Simulation summary

formula, space group, functional, HSE06 adsorption energy of O [eV]
(011̄8) Sc₃MgAg₄ surface, "R3̄m, no. 166", the study of adsorption in HSE06 (starting from r²SCAN's structures), -2.82